{"compound": "monoclinic HfO2", "space_group": "P21/c", "system": "Y on Hf's site next to interstitial H, net spin 0 μB at charge 0 and 1 μB at charge -1", "method": "HISS", "remark": "one charge is never the lowest (negative U); from an extrapolated curve; such barriers missed their lab check, and real ones can be far lower", "ΔE_b for electron capture, q = 0 (classical, from potential energy curves along the configuration coordinate) [eV]": 0.14, "activation barrier for capture of an electron at charge 0, Marcus model [eV]": 0.16}
{"compound": "ZnGaInO₄", "space_group": "P2/m", "system": "pair made of substitutional N on the O site and interstitial H (N_O–Hᵢ), with its cations ordered, on the O site with 2 Ga + 2 Zn neighbours at a mean 2.03 Å, net spin 1 μB at charge +3 and 0 μB at charge +2, in a metastable form at charge +2", "method": "HSE06 hybrid DFT", "remark": "one charge is never the lowest (negative U); the pair isn't bound at some charges; such energies were too low in their lab check", "vertical emission energy for radiative electron capture at charge state +3 [eV]": 0.54, "vertical photoionisation energy for hole release from charge state +3 [eV]": 2.48}
{"compound": "a-In–Ga–Zn–O with cation ratio In:Ga:Zn = 1:3:6", "system": "O atom (bonded to 2 Ga and 1 Zn; 2.91 Å from the defect) at interstitial H (charge +1; as a hydroxyl; nearest metals Zn at 2.3 Å, Zn at 2.4 Å, Ga at 2.5 Å, Zn at 2.6 Å and Ga at 2.7 Å)", "method": "r2SCAN meta-GGA", "remark": "such values missed their lab check; a learned potential made the glass", "C_Q (e²qQ/h) of ¹⁷O [MHz]": 4.81, "EFG tensor asymmetry": 0.46}
{"compound": "4H-SiC", "space_group": "P6₃mc", "system": "pair made of substitutional Ga on the Si site and a Si monovacancy (Ga_Si–V_Si), on the hexagonal site of Si and the quasi-cubic site of Si, net spin 3 μB at charge -2 and 2 μB at charge -3", "method": "HSE06 hybrid DFT", "remark": "the spin is unsure; the pair isn't bound at some charges", "offset ΔQ of the potential energy curve minima for charge states -2 and -3 [amu^½ Å]": 0.70, "maximum displacement of any atom between the q = -2 and q = -3 geometries [Å]": 0.05}
{"compound": "AlN", "system": "pair made of substitutional C on the N site and substitutional Y on the Al site (C_N–Y_Al), charge +3, C1 symmetry, atom: the defect's C, with 1 N, 2 Al and 1 Y as neighbours", "method": "r2SCAN meta-GGA", "remark": "the structure may be metastable in r2SCAN", "on-site force constant along the stiffest axis (all other atoms fixed) [eV/Å²]": 34.1, "intermediate principal value of the onsite force-constant tensor Φ_ii (all other atoms clamped) [eV/Å²]": 22.3, "on-site IFC (softest axis, other atoms fixed) [eV/Å²]": 9.20}
{"compound": "α-cristobalite SiO2(101) with 4.9 F per nm²", "system": "ligand transfer F* + WCl6 → Cl* + WFCl5, which hands Cl to a top Si atom (originally bonded to 3 O and 1 F), 1.63 nm² cell", "method": "HSE06-D3(BJ)//r2SCAN+rVV10", "remark": "not checked against measurements", "E_ads before reaction (negative = bound) [eV]": -0.55, "overall reaction energy, separated reactants to separated products [eV]": 0.29, "E(adsorbed products) − E(separated reactants) [eV]": -0.26, "E_des(product) [eV]": 0.55}
{"compound": "the reaction CH2CHCH(CH2)O* → CH2CCH(CH2)O* + H* on Ir(100)", "method": "r2SCAN+rVV10//rev-vdW-DF2", "remark": "the same calculation in rev-vdW-DF2 missed its lab check", "activation energy (E_a) relative to the adsorbed reactant state [eV]": 0.52}
{"compound": "bulk solid CuCl", "space_group": "F-43m", "system": "etch reaction CuCl(s) + NMe3(g) → CuCl(NMe3)(g)", "method": "RPBE//r2SCAN+rVV10", "remark": "only r2SCAN+rVV10 has a lab check's verdict", "overall reaction energy, normalized per atom removed [eV]": -0.21}
{"compound": "H/Si(100)-(2×1) with H-Si-Si-H dimers", "system": "etch step (*Si)2(*SiH)SnH + H2O2(g) → (*Si)(*SiH)SnH(OH) + *Si(OH) (H2O2 breaking the Sn-Si back bond; Sn in place of the reacting Si atom), 1.18 nm² cell", "method": "r2SCAN+rVV10", "change in outward dipole moment per cell from the initial surface to the adsorbed products [e Å]": -0.03}
{"compound": "exchange reaction MoH₂(O)Cl₂(g) + BH₃(g) → MoH₃(O)Cl(g) + BH₂Cl(g)", "method": "collision-limit rate theory on PBE0-D3(BJ)//ωB97X-D3(BJ)", "remark": "not checked against measurements; no saddle was found, and the real rate may be far lower; the pair may lose H2 instead", "log10 of an upper bound on the high-pressure-limit rate coefficient in cm³ molecule⁻¹ s⁻¹ at 100 °C": -9.2, "log10 of an upper bound on the high-pressure-limit rate coefficient in cm³ molecule⁻¹ s⁻¹ at 200 °C": -9.2, "log10 of an upper bound on the high-pressure-limit rate coefficient in cm³ molecule⁻¹ s⁻¹ at 300 °C": -9.1, "log10 of an upper bound on the high-pressure-limit rate coefficient in cm³ molecule⁻¹ s⁻¹ at 400 °C": -9.1}
{"compound": "bare rutile SnO2(110)", "system": "ordered monolayer of the amine C12H27N (R-NH2 → RNH2*, R = dodecyl)", "method": "optB88-vdW on rev-vdW-DF2 geometries", "remark": "not checked against measurements; sensitive to the slab's thickness; a small difference, which magnifies errors; at one density or more, not every molecule is bonded to the surface", "ΔE_rxn per additional molecule for a coverage change from 3.11 to 4.66 nm⁻² (exothermic if negative) [eV]": -1.8}
{"compound": "CuAu-I ordered GaInAs₂", "space_group": "P-4m2", "system": "pair made of an As monovacancy and interstitial H (V_As–Hᵢ), In and Ga in alternate (001) planes (the real alloy is mostly random), charge +2, C2v symmetry, local vibrational mode: the highest of 3, an asymmetric In-H-In stretch", "method": "PBEsol at r2SCAN's lattice", "remark": "the structure may be metastable in r2SCAN; rough, as the stretch pulls hard on its neighbours", "harmonic mode frequency ω (64-site supercell, Brillouin zone sampled at one point) [cm⁻¹]": 940}
{"compound": "the aqueous oxidation of the Ge-Ge bond of GeH-Ge at a corner of a ten-atom cage cut from germanium and capped with H, as on a (111) face (a cluster model of germanium) by HO2⁻", "system": "3 further explicit waters, etchant at 1 mol/L, multistep oxidation", "method": "ωB97M-V/SMD//B3LYP-D4", "remark": "this method missed its lab check; no saddle was found, so a constrained structure stands in for it; in ωB97M-V/SMD it lies below a neighboring minimum, so is no barrier from that side", "ΔG of TS1 for Ge-O bond formation at 25 °C with respect to the separate reactants [kJ mol⁻¹]": 102.3}
{"compound": "a-In–Ga–Zn–O with cation ratio In:Ga:Zn = 5:1:6", "system": "O atom (of a hydroxyl; neighbours In at 2.09 Å (which has 6 O), Zn at 2.12 Å (4 O), In at 2.34 Å (5 O); H at 0.975 Å; 0.98 Å from the defect) at interstitial H (charge -1; as a hydroxyl; nearest metals Zn at 2.4 Å, In at 2.4 Å, Zn at 2.4 Å, In at 2.5 Å and Zn at 2.9 Å)", "method": "r2SCAN meta-GGA", "remark": "such values missed their lab check; a learned potential made the glass; the structure isn't a minimum in HSE06; it may ionize in a larger cell; metals trap two of the electrons, and in HSE06 such forms are almost never as stable as charge +1", "C_Q (e²qQ/h) of ¹⁷O [MHz]": -5.40, "EFG tensor asymmetry": 0.49}
{"compound": "α-Al₂O₃", "system": "pair made of substitutional Ga on the Al site and substitutional Zr on the Al site (Ga_Al–Zr_Al), charge +1, atom: Zr with 6 O at 1.99 to 2.14 Å, part of the defect", "method": "HSE06 ΔSCF on r2SCAN geometries", "remark": "such values missed their lab check, which had only other elements", "Zr 3d core-level shift with respect to Zr_Al in the +1 charge state [eV]": -0.03}
{"compound": "amorphous In-Ga-Zn oxide (In:Ga:Zn = 1:4:1)", "system": "Ga atom (bonded to 4 O; 3.24 Å from the defect) at an O vacancy holding one H (charge -1; as H on metal; the missing O was bonded to 3 Ga; nearest metals Ga at 1.6 Å, Ga at 1.7 Å, Ga at 2.1 Å, Ga at 3.4 Å and Ga at 3.5 Å)", "method": "r2SCAN meta-GGA", "remark": "such values missed their lab check; a learned potential made the glass; metals trap two of the electrons, and in HSE06 such forms are almost never as stable as charge +1; the sign means little, as η is near 1", "NQCC C_Q for Ga-71 [MHz]": 9.8, "EFG tensor asymmetry": 0.98}
{"compound": "the reaction Al(Me-amd)I* → AlI* + Me-amd* on Al/Cu-terminated θ-CuAl2(101)", "system": "Me-amd: N,N'-dimethylacetamidinate", "method": "RPBE//rev-vdW-DF2", "remark": "this method puts whole depositions too far uphill", "energy of reaction with all species adsorbed separately [eV]": 0.09}
{"compound": "amorphous GaZnO_x (Ga/Zn = 2/1)", "system": "O atom (neighbours Ga at 1.83 Å (which has 4 O), Zn at 1.89 Å (3 O), Zn at 2.06 Å (4 O); 3.32 Å from the defect) at an O vacancy (charge 0; the missing O was bonded to 2 Ga and 1 Zn; nearest metals Ga at 1.2 Å, Ga at 1.5 Å, Zn at 2.7 Å, Ga at 3.5 Å and Zn at 3.6 Å), 1 eV broadening, energy scale calibrated to ZnO's measured peak", "method": "r2SCAN with a full core hole", "remark": "such values missed their lab check; a learned potential made the glass; includes a lasting rearrangement of the glass", "onset energy of the oxygen K-edge NEXAFS spectrum at the 0.25 Mb level [eV]": 532.12, "center of gravity of the O K-edge absorption from 528 to 548 eV [eV]": 538.53, "E_peak (O K-edge XAS, peak 1 of 3) [eV]": 533.6, "position of the 2nd of 3 oxygen K-edge absorption peaks [eV]": 537.9, "O K-edge XANES peak position (peak 3 of 3) [eV]": 542.9}
{"compound": "theta-TaN(0001) terminated by Ta", "system": "ordered monolayer of the amine C4H11N (R-NH2 → RNH2*, R = butyl), 4.48 molecules per nm², 1 per cell", "method": "optB88-vdW on rev-vdW-DF2 geometries", "remark": "not checked against measurements; noisy by about 0.05 eV", "φ (uncoated substrate) [eV]": 5.27}
{"compound": "orthorhombic (Pca2_1) Hf₀.₅Zr₀.₅O₂(001) ferroelectric capacitor with Mo(110) electrodes at zero bias", "system": "8 cation planes thick, ordered alloy, bcc Mo strained to fit the film, abrupt single-domain model, polarization counted from cubic fluorite, with 1/2 O removed and 1/2 N added for each outermost cation at its top interface, polarized away from the top interface", "method": "RPBE on r2SCAN+rVV10 geometries", "remark": "not checked against measurements", "through-thickness electric field in the film (positive along P, negative against it) [MV/cm]": 0.5}
{"compound": "aqueous-phase conversion of [Sn(CH₃N₅)(OH)(H₂O)₂]⁺ to [Sn(CH₂N₅)(OH)(H₂O)₂] with release of H⁺", "system": "ligand, in any protonation state: 5-aminotetrazolate", "method": "PBE0-D3(BJ)/SMD//B3LYP-D4 with no outer waters and a literature proton hydration energy", "remark": "the same calculation in ωB97M-V/SMD missed its lab check; the method's mean absolute error on like measurements is 4.1 log units", "acid dissociation constant (pKa) at 25 °C": 7.2}
{"compound": "Ga₂O₃ in the amorphous phase", "system": "Ga atom (bonded to 5 O at 1.85 to 2.00 Å), defect-free, quenched sample 8", "method": "HSE06 on r2SCAN geometries", "remark": "such values missed their lab check; a learned potential made the glass", "NQCC C_Q for Ga-71 [MHz]": -7.9}
{"compound": "C2* → 2 C* on the Si/Ti-terminated Ti₅Si₃(0001) surface", "method": "rev-vdW-DF2", "remark": "the program warned about an electronic state", "breaking C–C bond length in the transition state [Å]": 2.10, "magnitude of the imaginary vibrational wavenumber at the saddle point, slab kept rigid [cm⁻¹]": 155, "net Bader charge of the adsorbate at the transition state [e]": -3.02, "ZPE(TS) − ZPE(reactant state) [eV]": -0.04}
{"compound": "Nb_4/ML-WS₂ (ML = monolayer)", "system": "lowest form found, unreacted with the surface", "method": "rev-vdW-DF2", "remark": "the same calculation in r2SCAN+rVV10 missed its lab check; the intact adatom is only metastable", "energy gain per atom on clustering of isolated adatoms (positive if clustering is favourable) [eV]": 2.27, "single-atom removal energy, referenced to an isolated adatom on the surface [eV]": 3.01}